Simulation summary

crystal; symmetry; system; functional; remark; formation energy with the Fermi level at midgap [eV]
Ca2Pt3O8; R-3m; Pt on Ca's site, in equilibrium with the phases into which the crystal would decompose; r2SCAN with HSE06 band edges; further charges may be stable; 1.91
emplectite BiCuS₂; -; Ni incorporated on the Cu sublattice, in the growth that favours it most; r2SCAN+rVV10 with HSE06 band edges; -; 0.66
rock-salt SrO; Fm-3m; interstitial H, in the growth that favours it most; r2SCAN with HSE06 band edges; -; 1.16
Ba(ClO₃)₂·H₂O; C2/c, monoclinic; H vacancy defect, in equilibrium with the phases into which the crystal would decompose; r2SCAN with HSE06 band edges; -; 1.03
h-BN; -; B vacancy defect, in the growth that favours it most; r2SCAN+rVV10 with HSE06 band edges; The perfect crystal gains by a distortion that a defect or a carrier set off in another calculation, so it is probably unstable at 0 K, and these numbers are for the undistorted form; 7.51
CdCu₂S₂SnTe₂; Fmm2, orthorhombic; Mg incorporated on the Cu sublattice, in the growth that favours it most; r2SCAN+rVV10 with HSE06 band edges; -; 0.88
AgBaFS; P4/nmm, tetragonal; F-on-S antisite defect, in the growth that favours it most; r2SCAN with HSE06 band edges; further charges may be stable; 1.72
parawollastonite (CaSiO3); P21/c; La on Ca's site, site 4e at 0.26 0.12 0.6, in the growth that favours it most; r2SCAN with HSE06 band edges; further charges may be stable; -0.58
Al₄GeO₈; C2/m, monoclinic; O self-interstitial, in the growth that favours it most; r2SCAN with HSE06 band edges; -; 2.99
ScI3; R-3; Se on I's site, in the growth that favours it most; r2SCAN+rVV10 with HSE06 band edges; -; 1.26
Na3As-type Rb₃Sb; -; Te incorporated on the Sb sublattice, in the growth that favours it most; r2SCAN+rVV10 with HSE06 band edges; -; -0.17
AgGaS₅Zn₃; P1, triclinic; H interstitial, in the growth that favours it most; r2SCAN with HSE06 band edges; -; 1.82
AlGaO₄Zn; Imma, orthorhombic; O vacancy defect, site 8i at 0.23 0.25 0.02, in the growth that favours it most; r2SCAN with HSE06 band edges; further charges may be stable; 1.28
BeGeP₂; I-42d, tetragonal; C incorporated on the P sublattice, in the growth that favours it most; r2SCAN with HSE06 band edges; -; 1.89
Cu₂Na₂S₄Zr; C2/m, monoclinic; N incorporated on the S sublattice, site 4i at 0.49 0 0.25, in the growth that favours it most; r2SCAN with HSE06 band edges; further charges may be stable; 1.95
Mg4P6N12S; I-43m; As on S's site, in the growth that favours it most; r2SCAN with HSE06 band edges; -; -0.56
BaF₅Ga; P2₁2₁2₁, orthorhombic; Zn incorporated on the Ga sublattice, in the growth that favours it most; r2SCAN with HSE06 band edges; "further charges may be stable; Its formation energy is below zero at every Fermi level, so either the crystal takes up this defect in bulk, or a competing phase that would limit it isn't listed"; -0.86
O₅PdSr₂Zn; Cmc2₁, orthorhombic; Pd-on-Zn antisite defect, in equilibrium with the phases into which the crystal would decompose; r2SCAN with HSE06 band edges; further charges may be stable; 1.30
triclinic B₂Mg₂O₅; -; Pm incorporated on the Mg sublattice, site 2i at 0.23 0.21 0.35, in the growth that favours it most; r2SCAN with HSE06 band edges; -; 0.82
MgSb₂Sr₂; Cmc2₁, orthorhombic; Sb vacancy defect, site 4a at 0 0.44 0.79, in the growth that favours it most; r2SCAN+rVV10 with HSE06 band edges; -; 1.28
zinc blende AsIn; -; Ti incorporated on the In sublattice, in the growth that favours it most; r2SCAN+rVV10 with HSE06 band edges; -; 1.22
CaY2O4; Cmcm; Li on Ca's site, in the growth that favours it most; r2SCAN with HSE06 band edges; -; 0.41
BiInS₃; Pnma, orthorhombic; N incorporated on the S sublattice, site 4c at 0.31 0.25 0.71, in the growth that favours it most; r2SCAN+rVV10 with HSE06 band edges; -; 2.79
CaSeSrTe; R3m, rhombohedral; Li incorporated on the Sr sublattice, in the growth that favours it most; r2SCAN+rVV10 with HSE06 band edges; further charges may be stable; 0.19
Ba₂CaF₆; Immm, orthorhombic; Li incorporated on the Ca sublattice, in the growth that favours it most; r2SCAN with HSE06 band edges; further charges may be stable; -0.69
GeMg₆O₈; Fm-3m, cubic; Al incorporated on the Mg sublattice, in the growth that favours it most; r2SCAN with HSE06 band edges; further charges may be stable; 0.35
Bi₂MgSe₄; R-3m, rhombohedral; Sn incorporated on the Bi sublattice, in the growth that favours it most; r2SCAN+rVV10 with HSE06 band edges; further charges may be stable; 0.22
S₄Sn₃Sr; Pm, monoclinic; F incorporated on the S sublattice, site 1a at 0.92 0 0.74, in the growth that favours it most; r2SCAN+rVV10 with HSE06 band edges; -; 1.43
PtS; P4₂/m, tetragonal; Er incorporated on the Pt sublattice, site 2e at 0 0 0.25, in the growth that favours it most; r2SCAN with HSE06 band edges; -; 0.76
Ag₂AlBS₄; I-4, tetragonal; Mg incorporated on the Al sublattice, in the growth that favours it most; r2SCAN with HSE06 band edges; -; -0.21
As₂SSe₂; C2/m, monoclinic; S vacancy defect, in the growth that favours it most; r2SCAN+rVV10 with HSE06 band edges; "further charges may be stable; From another starting structure this defect rearranged the whole cell, so a lower form exists, its energies are upper limits, and its levels may be wrong"; 0.66
orthorhombic B₃BiO₆; -; Be incorporated on the B sublattice, site 4a at 0.0 0.82 0.08, in the growth that favours it most; r2SCAN with HSE06 band edges; further charges may be stable; -0.32